Calculated properties

We ran r2SCAN molecular dynamics on the recoil ejection of GeH2 from the surface of (100)-oriented Si0.5Ge0.5 (2×1 reconstruction, starting termination of one H per dimer atom, subsequent HCl uptake of 2.4 nm⁻²) (T = 0 K, supercell area 1.22 nm², outward normal recoil of the whole GeH2 species, with its Ge atom 3.11 Å deeper than the topmost atom and 2 Ge–Ge bonds to the surface) (remark: not checked against measurements) and found that its estimated residual outward kinetic energy of GeH2 after escape, for a recoil energy of 5.174 eV is 0.30 eV and its estimated residual outward kinetic energy of GeH2 after escape, for a recoil energy of 6.251 eV is 1.46 eV.